Q: What does r2SCAN on HSE06 geometries give for copper in an interstitial position complexed with zirconium substituting for silicon in α-quartz silicon(IV) oxide (charge +2, spin 1/2, about C1 symmetry, nucleus: Cu with 4 O at 1.88 to 2.28 Å, part of the defect and with the most spin) (remark: transition-metal guests' couplings missed their lab check; the orbital term is left out, and may be large)?
A: The axial ⁶³Cu hyperfine coupling b (A∥ = a + 2b) is 241 MHz.

Task: estimate the HSE06 on r2SCAN geometries result for an In atom (bonded to 6 O at 2.09 to 2.51 Å) in amorphous In-Ga oxide (In:Ga = 1:1) (defect-free, quenched sample 8) (remark: such values missed their lab check, which had only other elements; a learned potential made the glass; the sign means little, as η is near 1).
Answer: quadrupole coupling C_Q of ¹¹⁵In 197 MHz

Q: What does PBEsol at r2SCAN's lattice give for Ti on In's site next to interstitial O in bixbyite In2O3 (Ia-3) (charge -1, C1 symmetry, local vibrational mode: the highest of 4) (remark: its lab check passed, but had no case like this)?
A: The harmonic wavenumber is 786 cm-1.

Q: What does DD-PBE0 on HSE06 geometries give for Ga on Mg's site next to Sc on Mg's site in MgO (Fm-3m) (charge -1, spin 1/2, about C2v symmetry, nucleus: Ga with 6 O at 2.19 to 2.44 Å, part of the defect, 2.71 Å from the atom with the most spin)?
A: The quadrupole coupling eQVzz/h of ⁶⁹Ga is -13.8 MHz and the net spin on the atom (in its Voronoi cell) is 0.031 electrons.